compound & symmetry & functional & remark & computed band gap on the k-point mesh, which may exceed the true gap (0 if below 0.1 eV) [eV] \\
\hline
Lu$_{2}$Co$_{3}$Al$_{5}$ & Ibam, orthorhombic & DFT-PBE & - & 0.00 \\
SrNi3Sn4O12 & Im-3 & PBE+U & - & 1.37 \\
MnZnTiO$_{4}$ & P4$_{1}$22, tetragonal & DFT-r2SCAN & - & 0.89 \\
Sm$_{3}$MnGaS$_{7}$ & P6$_{3}$, hexagonal & DFT-PBE & 4f levels left out & 1.08 \\
Li2Ti2VO7 & P21/m & PBE+U & - & 1.90 \\
Sr3NbV2O9 & P1 & PBE+U & - & 0.82 \\
CoCdSn$_{4}$ & I4/mcm, tetragonal & DFT-PBE & - & 0.00 \\
KZnVF$_{7}$ & Cmcm, orthorhombic & DFT-r2SCAN & - & 0.76 \\
GdNi$_{2}$Al$_{3}$ & P6/mmm, hexagonal & PBE+U & - & 0.00 \\
RbLaV$_{2}$O$_{7}$ & P4/mmm, tetragonal & DFT-r2SCAN & - & 0.49 \\
K$_{2}$MgFeF$_{6}$ & Cmmm, orthorhombic & PBE+U & - & 3.59 \\
CrMnO$_{3}$F$_{2}$ & Cmcm, orthorhombic & PBE+U & - & 0.31 \\
K$_{3}$CrV$_{2}$O$_{8}$ & P$\bar{3}$m1, trigonal & DFT-r2SCAN & - & 2.29 \\
TmV$_{3}$CdO$_{8}$ & Cc, monoclinic & PBE+U & 4f levels left out & 1.32 \\
RbBa$_{2}$V$_{3}$O$_{10}$ & P4/mmm, tetragonal & PBE+U & - & 0.42 \\
CoNi3Ge2O8 & Pmc21 & PBE+U & - & 2.13 \\
RbAlVO$_{4}$ & Cm, monoclinic & DFT-r2SCAN & - & 0.69 \\
Cr$_{3}$CoO$_{6}$ & Pc, monoclinic & PBE+U & - & 1.76 \\
La$_{4}$TiV$_{2}$O$_{12}$ & P1, triclinic & DFT-r2SCAN & - & 0.66 \\
MgFeCr$_{4}$O$_{8}$ & Imm2, orthorhombic & PBE+U & - & 2.59 \\
MgMnSnO4 & Imma & PBE+U & - & 1.54 \\
Nb$_{2}$V$_{2}$GaC$_{3}$ & P6$_{3}$/mmc, hexagonal & DFT-PBE & - & 0.00 \\
Er$_{5}$Pr$_{4}$Cr$_{10}$Ge$_{10}$ & Immm, orthorhombic & DFT-PBE & 4f levels left out & 0.00 \\
trirutile Cr$_{2}$WO$_{6}$ & P4$_{2}$/mnm, tetragonal & PBE+U & - & 1.65 \\